- single Zn atom adsorbed at a close-packed step of Au(100): RPBE energy change for attachment to the step from the lower terrace, relative to the terrace site -0.041 eV
- lone Ag adatom on stepped Zr(0001) at the B step (triangular microfacet): PBEsol energy change for attachment to the step from the lower terrace, relative to the terrace site -0.324 eV
- single Sn atom adsorbed at a close-packed step of Ag(100): PBEsol energy change for attachment to the step from the lower terrace, relative to the terrace site -0.300 eV
- a single Bi adatom at a close-packed step of V(110): PBEsol (remark: the adatom is metastable, as it's lower once it enters or rearranges the surface) energy change for attachment to the step from the lower terrace, relative to the terrace site -0.758 eV
- lone Ir adatom on stepped Al(111) at the B step (triangular microfacet): PBEsol (remark: the adatom is metastable, as it's lower once it enters or rearranges the surface) energy change for attachment to the step from the lower terrace, relative to the terrace site -1.565 eV
- lone Mn adatom on stepped Os(0001) at the B step (triangular microfacet): RPBE energy change for attachment to the step from the lower terrace, relative to the terrace site -0.416 eV
- single Ru adatom at a square-microfacet (A-type) step on Ru(0001) with Ni occupying every third site along its edge: RPBE (remark: functionals disagree on its spin; the added element's arrangement is assumed) energy change for attachment to the step from the lower terrace, relative to the terrace site -0.856 eV
- single Cu atom adsorbed at a close-packed step of Nb(110): PBEsol energy change for attachment to the step from the lower terrace, relative to the terrace site -0.514 eV
- a single Co adatom at an A step (with a square microfacet) of Ir(111): r2SCAN+rVV10 energy change for attachment to the step from the lower terrace, relative to the terrace site -1.228 eV